Computed values

The Ga–Sb complex (Ga_Sn–Sb_Sn) in rutile tin dioxide (space group P4_2/mnm) (charge +1, spin 1/2, about Cs symmetry, nucleus: Sn with 6 O at 2.00 to 2.18 Å, 2.18 Å from the atom with the most spin) was studied in PBEsol on HSE06 geometries (remark: the isotropic part lacks core polarization), where its isotropic component of the tin-119 hyperfine tensor equals 130 MHz and its anisotropic ¹¹⁹Sn hyperfine coupling constant b (A∥ = a + 2b) equals 3.04 MHz.